| Formula | Space group | Method | Remark | Phonon-limited resistivity at 300 K [μΩ cm] |
|---|---|---|---|---|
| TiMoZn4 | F-43m | PBEsol | - | 42 |
| HfNiC | P-62m | PBEsol | doubtful | 91 |